Na2HfCl6(0001) surface in R-3, No. 148 by HSE06, as a correction to r²SCAN+rVV10 => HSE06 ionization potential 8.80 eV
ZnPdF6(01-12) surface in R-3, No. 148 by HSE06, as a correction to r²SCAN+rVV10 => HSE06 ionization potential 11.01 eV, electron affinity χ calculated with HSE06 7.09 eV
CsMg4SbTe3(0001) surface in P-3m1, No. 164 by HSE06, as a correction to r²SCAN+rVV10 (remark: about 2.4 eV more on a face of like energy) => HSE06 ionization potential 1.47 eV, depth of the HSE06 conduction band edge below the vacuum level at the most stable surface -0.23 eV
CdO2(101) surface in Pnnm, No. 58 by HSE06, as a correction to r²SCAN+rVV10 => HSE06 ionization potential 5.67 eV, depth of the HSE06 conduction band edge below the vacuum level at the most stable surface 2.97 eV
Li2SiTeSe2(100) surface in Cmc2_1, No. 36, atoms: as cut, against: water by HSE06, as a correction to r²SCAN+rVV10 => HSE06 ionization potential 5.17 eV, electron affinity χ calculated with HSE06 2.34 eV
NiVTcO7(0001) surface in P-3, No. 147 by HSE06, as a correction to r²SCAN+U+rVV10 => HSE06 ionization potential 9.50 eV, depth of the HSE06 conduction band edge below the vacuum level at the most stable surface 6.24 eV
K2LiCuTe2(100) surface in P-4m2, No. 115, atoms: as cut by HSE06, as a correction to r²SCAN+rVV10 (remark: from the mean of two faces 0.7 eV apart) => HSE06 ionization potential 4.25 eV, electron affinity χ calculated with HSE06 1.89 eV
GaAl3Ge4As4O24(110) surface in Cmm2, No. 35 by HSE06, as a correction to r²SCAN+rVV10 => HSE06 ionization potential 9.54 eV, depth of the HSE06 conduction band edge below the vacuum level at the most stable surface 5.76 eV
LiCa2Mg12Ni4AlO20(001) surface in C2/m, No. 12, against: Si by HSE06, as a correction to r²SCAN+U+rVV10 => HSE06 ionization potential 4.91 eV, electron affinity χ calculated with HSE06 -0.10 eV
Ra2PO2N2H(010) surface in Pnma, No. 62 by HSE06, as a correction to r²SCAN+rVV10 => HSE06 ionization potential 4.48 eV, electron affinity χ calculated with HSE06 0.16 eV
Li2CdSiSe4(001) surface in I-42m, No. 121, against: water by HSE06, as a correction to r²SCAN+rVV10 (remark: about 1.3 eV more on a face of like energy) => HSE06 ionization potential 5.18 eV, electron affinity χ calculated with HSE06 2.09 eV
Pb3Ti2O7 in Cmc21, (100) surface, against: water by HSE06, as a correction to r²SCAN+rVV10 => HSE06 ionization potential 5.09 eV, electron affinity χ calculated with HSE06 1.67 eV
WMo2Se2S12(0001) surface in P312, No. 149, against: water by HSE06, as a correction to r²SCAN+rVV10 => HSE06 ionization potential 6.13 eV, electron affinity χ calculated with HSE06 3.83 eV
CsAl3Sb2Te2(001) surface in C2/c, No. 15 by HSE06, as a correction to r²SCAN+rVV10 => HSE06 ionization potential 4.18 eV, electron affinity χ calculated with HSE06 2.23 eV
calcite-type InBO3(10-14) surface, atoms: relaxed in HSE06, against: InP by HSE06, as a correction to r²SCAN+rVV10 => HSE06 ionization potential 8.49 eV, electron affinity χ calculated with HSE06 3.70 eV
GeNb2Mo2S8(001) surface in Cmce, No. 64, against: TiO2 by HSE06, as a correction to r²SCAN+rVV10 => HSE06 ionization potential 4.97 eV, electron affinity χ calculated with HSE06 3.84 eV